First-principles data

MACE-MPA-0 (machine-learned potential) gives In4Al2NAs5 [Pm] (with the lattice vectors of In4Al2NP5) (remark: without LO-TO splitting) a maximum zone-center phonon frequency (no LO-TO splitting) of 508 1/cm. DFT (LDA) predicts that Pb2SnSTe2 [P3m1] ((0001) in-plane biaxial strain of -0.8%) has a wavenumber of the lowest-lying optical phonon at the Brillouin zone centre (negative if imaginary) of 23.97 1/cm. DFT-HSE06 gives ordered Ta1.5Nb0.5N [P3m1] (remark: doubtful: it includes the strain energy of another functional's geometry) a formation energy from the elements of -0.92 eV atom⁻¹. DFT-r2SCAN gives GaAsO3 [R3m] a hole effective mass (harmonic mean over directions) of 1.616 m_e. OFR2 predicts that C15 NbCr2 has a density of states within about 0.2 eV of the Fermi energy of 1.089 states/eV per atom. DFT-r2SCAN gives MoW2N6 [C222] (at a pressure of 1.5 GPa) a distance from molybdenum to the furthest atom in its first coordination sphere of 1.830 Å and a change in cell volume of -1.361 %. DFT-PBEsol predicts that LaIr2B2N [I4/mmm] (+1.6% uniaxial strain along [001]) has a density of states within about 0.2 eV of the Fermi energy of 0.204 states/eV per atom, a strain energy of 2.558 meV per atom and a uniaxial stress (+ tensile, − compressive) of 4.044 GPa. PET-OMAD-S (machine-learned potential) predicts that MgHg2O3 [P3m1] (remark: without LO-TO splitting) has a maximum zone-center phonon frequency (no LO-TO splitting) of 579 1/cm. DFT (LDA) predicts that Hf2ZrC2 [R-3m] has a formation energy from the elements of -0.82 eV atom⁻¹. DFT-PBEsol predicts that ordered Mg0.6Zn0.4Se [I-4m2] (uniaxially strained by +1% along [110]) (remark: without LO-TO splitting) has a maximum zone-center phonon frequency (no LO-TO splitting) of 337 1/cm. DFT-HSE06 gives SrGaInS4 [P4/nbm] a Debye temperature from elastic constants of 255.9 K. r²SCAN+rVV10 predicts that Ga2AlAs2Sb5 [R3m] (remark: doubtful: it includes the strain energy of another functional's geometry) has a formation energy from the elements of 0.04 eV atom⁻¹.